First-principles data

Crystal; Symmetry; Method; Remark; Formation energy [eV atom⁻¹]
Li4RbCsI6; C2/m; DFT (PBEsol); -; -1.5
Al7CdCa2; P4mm; PET-OMAD-S (machine-learned potential); -; -0.2
In4IrCoSr2; Amm2; DFT-LDA; doubtful: it includes the strain energy of another functional's geometry; -0.3
Cs2AgGaCl6; Fm-3m; rVV10; -; -1.6
LiBa2CuO4; P4/mmm; HSE06 hybrid DFT; -; -1.8
GaIrHfMg; F-43m; RPA@r²SCAN; -; -0.5
Cu2Ni; C2/m; HSE06 hybrid DFT; -; 0.1
Au3Co; P4/mmm; DFT-LDA; not the ground state; 0.2
HfGa5; Cmmm; vdW-DF3-opt2; -; -0.2
Hg7S5SeTe; R3m; mBEEF; doubtful: it includes the strain energy of another functional's geometry; 0.1
Pb5SnC4Ge2; P1; rev-vdW-DF2; doubtful: it includes the strain energy of another functional's geometry; 1.1
ZnBa2O2Cl2; C2/m; HSE06 hybrid DFT; -; -2.4